DFT results

At the HISS level, a regular Si-N bond near the interface of nitrided SiO2 on the polar faces of 4H-SiC (0.3 Å into the amorphous SiO2 from interface 1, the Si face, (0001), of 4H-SiC against nitrided SiO2, total charge 0, reaction: among the atoms of Si-N + HCl, a step that breaks Si-C and Cl-H and forms Si-Cl, Si-C and N-H) (remark: one path at one site in one model; a more direct path may be much lower; more than one step, with one saddle converged; not checked against measurements) shows an apparent activation energy relative to the separated neutral site and gas-phase HCl of 2.29 eV.